Simulation summary

| crystal | theory | remark | TS Mo···Cl distance (bond cleavage) [Å] | Cl···Al distance in the TS geometry (bond making) [Å] | transition-state imaginary-mode wavenumber with immobile slab atoms, sign dropped [cm-1] | net Bader charge of the adsorbate at the transition state [e] | zero-point vibrational energy correction to the forward reaction barrier [eV] |
|---|---|---|---|---|---|---|---|
| reaction Mo((CH3)3CN)2Cl2* + Al(CH3)2* → Mo((CH3)3CN)2Cl* + Al(CH3)2Cl* on Mo(110) | rev-vdW-DF2 | a lower path, on which other bonds change too, may exist; the barrier may be far too high, as the path may not begin at the reactant's lowest pose; further bonds break past the saddle | 2.98 | 2.86 | 98 | -1.94 | -0.04 |